Simulation summary

## ReMoS4 [Pm, #6], two-dimensional structure, 1L
HSE06+D3(BJ) results
remark: doubtful: it includes the strain energy of another functional's geometry
ΔH_f: -0.66 eV/atom

## Cd2OTe [I-42d, #122]
revTPSS results
remark: doubtful: it includes the strain energy of another functional's geometry
ΔH_f: -0.58 eV/atom

## RbPt2S3 [R-3m]
PBEsol results
ΔH_f: -0.72 eV/atom

## CsO4I [I4_1/amd, #141]
MACE-MPA-0 (machine-learned potential) results
ΔH_f: -0.93 eV/atom

## Sc6N5 [C2/m, #12]
HSE06 results
remark: doubtful: it includes the strain energy of another functional's geometry
ΔH_f: -1.93 eV/atom

## Bi3InS2SeTe3 [Imm2, #44]
SOGGA results
remark: doubtful: it includes the strain energy of another functional's geometry
ΔH_f: -0.09 eV/atom

## ordered GeS1.5Se0.5, two-dimensional structure
HSE06 results
remark: doubtful: it includes the strain energy of another functional's geometry
ΔH_f: -0.19 eV/atom

## ZnCdSSe [Pmn2_1, #31]
r2SCAN results
ΔH_f: -0.84 eV/atom

## RuSr3C4 [C2/m, #12]
TM results
remark: doubtful: it includes the strain energy of another functional's geometry
ΔH_f: -0.02 eV/atom

## GaAlSi2O6 [P31m, #157]
LAK results
ΔH_f: -2.66 eV/atom

## TlCsTeSe2 [C2/m, #12]
r2SCAN results
ΔH_f: -0.63 eV/atom

## VNbS5 [P2_1/m, #11], two-dimensional structure, 1L
r2SCAN+D3(BJ)-ATM results
ΔH_f: -1.02 eV/atom